Simulation summary

HSE06 hybrid DFT gives the (21-30) surface of RbNiBr3 in P63/mmc (ending in half a plane of Ni over 2 Br, from the bulk band edges) an ionization potential (IP) of 6.88 eV.
r²SCAN+rVV10 with HSE06 band edges gives a substitutional tin impurity at the bismuth site in Bi2Se3 in C2/m (Wyck. 4i, x/a = 0.02, y/b = 0, z/c = 0.29) (remark: further charges may be stable) a zero-phonon line for hole capture in charge state -1 of 0.51 eV, a structural relaxation energy after a defect of charge -1 captures a hole of 0.22 eV, a mean phonon energy E_ph for capture of a hole by the -1 charge state of 13 meV, a Huang–Rhys factor S (lower bound, hole capture, q = -1) of 17.0, a classical energy barrier for hole capture by multiphonon emission at charge -1 of 0.09 eV and a peak photon energy emitted if hole capture by the -1 charge state is radiative of 0.29 eV.
r2SCAN meta-GGA predicts that a (1 1 0)-oriented surface of CaGa4O7 in C2/c (terminated by O over Ga and O) has an energy of filled surface states above the top of the valence band of 0.71 eV and a mean in-plane tensile surface stress of -0.1 N/m.
r2SCAN meta-GGA gives a (1 0 0)-oriented surface of SrPdSi in P213 (terminated by Pd over Sr) a workfunction of 3.23 eV.
r2SCAN meta-GGA predicts that the arsenic-nitrogen pair (As(Si)–N(i)) in diamond cubic Si has a binding energy for (As(Si)-N(i))^2+ from As(Si)^1+ + N(i)^1+ (> 0 is attractive) of -0.17 eV and a binding energy for (As(Si)-N(i))^0 from As(Si)^1+ + N(i)^1- (> 0 is attractive) of 0.79 eV.
r²SCAN+rVV10 with HSE06 band edges predicts that Sb on Ga's site in Ga4SbAs3 in P-43m (remark: further charges may be stable) has a spectral width of the emission at T = 300 K (e⁻ capture, initial q = +2) of 0.26 eV.
r2SCAN meta-GGA predicts that the (10-11) surface of Tl in P63/mmc (ending in Tl over Tl) has a mean in-plane tensile surface stress of -0.1 N/m.
r²SCAN with HSE06 band edges gives interstitial H in BaWTeO5F2 in P21/c (in the growth that favours it most) a defect formation energy at mid-gap of 0.31 eV.
HSE06 hybrid DFT predicts that the (311) surface of Y2ZnO4 in C2/m (ending in ZnO (out of Y2ZnO4) over Y2O3 (out of Y2ZnO4) and Y2ZnO4, from the bulk band edges) has an ionization potential (IP) of 6.64 eV.
HSE06 hybrid DFT gives the lanthanum vacancy in rhombohedral LaAlO3 in R-3c a spectral width of the emission at T = 300 K (e⁻ capture, initial q = -2) of 0.72 eV.
r²SCAN+rVV10 with HSE06 band edges predicts that a substitutional aluminum impurity at the magnesium site in MgHg2Se3 in Imm2 (defect formation energy minimized over growth conditions) has a defect formation energy at mid-gap of -0.49 eV.
r²SCAN+rVV10 gives the (010) surface of Ba2BiInS5 in Cmc21 (ending in S over S) an energy of filled surface states above the top of the valence band of 0.31 eV and a mean in-plane tensile surface stress of 0.3 N/m.
r2SCAN meta-GGA gives a (0 1 0)-oriented surface of Y3Co2 in Pnnm (terminated by Co over Y) a surface energy per unit area of 1.23 J m-2.
r²SCAN with HSE06 band edges predicts that a substitutional tin impurity at the indium site in In3AlO6 in R-3 (remark: further charges may be stable) has an ε(1+/0) − E_v of 3.31 eV and an E_c − ε(1+/0) of 0.03 eV.
DD-RSH-CAM predicts that a zinc interstitial in SrZnF4 in I41/a (remark: further charges may be stable) has an ε(2+/0) − E_v of 8.89 eV and an E_c − ε(2+/0) of 2.96 eV.
HSE06 hybrid DFT predicts that C6H6BrClKNO3S in P21/c has a calculated band gap energy E_g of the free-standing monolayer of 4.41 eV.
r²SCAN with HSE06 band edges predicts that the sulfur vacancy in Mg3ZnS4 in P-43m has an ε(2+/1+) − E_v of 2.16 eV, an E_c − ε(2+/1+) of 1.94 eV, an ε(1+/0) − E_v of 2.22 eV, an E_c − ε(1+/0) of 1.88 eV, an ε(0/1-) − E_v of 3.92 eV and an E_c − ε(0/1-) of 0.18 eV.
r²SCAN with HSE06 band edges predicts that a substitutional fluorine impurity at the oxygen site in yavapaiite-type BaGe(PO4)2 (4i site, fractional coordinates 0.32, 0, 0.88, growth regime where this defect forms most readily) has a charge-state +1 formation energy (E_F at the VB maximum) of -2.63 eV, a charge-state 0 formation energy (E_F at the VB maximum) of 2.38 eV and a charge-state -1 formation energy (E_F at the VB maximum) of 5.93 eV.
r²SCAN+rVV10 with HSE06 band edges gives interstitial Mo in galena (PbS) in Fm-3m (remark: further charges may be stable) a zero-phonon line for hole capture in charge state +3 of 0.47 eV, a structural relaxation energy after a defect of charge +3 captures a hole of 0.34 eV, a mean phonon energy E_ph for capture of a hole by the +3 charge state of 24 meV, a Huang–Rhys factor S (lower bound, hole capture, q = +3) of 14.4 and a classical energy barrier for hole capture by multiphonon emission at charge +3 of 0.01 eV.
r2SCAN meta-GGA predicts that the (11-1) surface of CuAlTeSe in Cc (ending in Cu over Se, from the bulk band edges) has an ionization potential (IP) of 5.06 eV.
r2SCAN meta-GGA predicts that the (001) surface of SrSi7P10 in P1 (ending in half a plane of P over P and Sr and, on the other side, ending in half a plane of P over Si) has a mean specific surface energy of 0.74 J m-2 and a tensile surface stress averaged over both faces and all in-plane directions of 0.8 N/m.
r2SCAN meta-GGA gives a (1 0 0)-oriented surface of TbAg2In in Fm-3m (terminated by 2 Ag over TbIn and, on the other side, terminated by TbIn over 2 Ag) a mean specific surface energy of 1.24 J m-2 and a tensile surface stress averaged over both faces and all in-plane directions of 1.9 N/m.
r²SCAN+rVV10 with HSE06 band edges gives the antimony vacancy in Ga2SbAs in I-42d an ε(1+/1-) − E_v of 0.42 eV, an E_c − ε(1+/1-) of 0.65 eV, an ε(1-/2-) − E_v of 0.46 eV, an E_c − ε(1-/2-) of 0.61 eV, an ε(2-/3-) − E_v of 0.48 eV and an E_c − ε(2-/3-) of 0.59 eV.
r2SCAN meta-GGA gives the neutral oxygen vacancy in tetragonal zircon BiVO4 in I41/amd (at the O-rich extreme) a defect formation energy of 4.90 eV.